Q: What does HSE06 give for Si on Mg's site in MgZnO2 [Pmc21] (an ordered alloy) (remark: this charge state isn't settled)?
A: The shortest Si–O separation, defect charge +2 is 1.66 angstrom and the displacement of Si from the lattice site in charge state +2 is 0.03 angstrom.